Formula & System & Theory & Remark & Result \\
\hline
amorphous InGaZnO4 of low density (4.75 g/cm³) & Zn atom (with a share of the trapped electrons; neighbours O at 1.99, 2.00 and 2.04 Å; nearest metal Zn at 2.35 Å; 2.98 Å from the defect) at an O vacancy holding one H (charge -1; as H on metal; the missing O was bonded to 1 In, 2 Ga and 1 Zn; nearest metals Ga at 1.9 Å, Ga at 2.2 Å, In at 2.3 Å, Ga at 2.9 Å and Zn at 3.0 Å) & LAK ΔSCF on r²SCAN geometries & not checked against measurements; a learned potential made the glass; metals trap two of the electrons, and in HSE06 such forms are almost never as stable as charge +1; without the cell's charged background, about 0.2 eV higher per unit of positive charge & Zn 2p core-level binding energy shift relative to the Zn average in the defect-free film -0.18 eV \\
wurtzite AlN alloyed with Y at 33.3% of the cation sites & film orientation (0001), +3% biaxial strain, Al₃₂Y₁₆N₄₈ simulation cell, one quasi-random structure & DFT-PBEsol & not checked against measurements & unit-cell dimension a 3.451 angstrom; c-axis lattice parameter 4.974 angstrom \\
rutile SnO₂ & Li replacing Sn, defect charge of -3 & DFT-PBEsol & - & on-site IFC of Li (softest axis) 2.0 eV/Å²; on-site IFC of Li (intermediate axis) 2.5 eV/Å²; on-site force constant of Li along the stiffest direction 3.8 eV/Å² \\
Si(110) surface covered with adsorbed hydrogen & neutral C atom on Si's site, 1.25 nm² simulation cell & RPBE//r²SCAN+rVV10 & r2SCAN+rVV10 missed its lab check & energy change on moving the atom from the sixth layer to the top layer -1.26 eV; E_seg (layer 6 → layer 2), negative if favorable -0.40 eV; E_seg(6→3), negative = favourable -0.09 eV; E(layer 4) − E(layer 6) -0.04 eV \\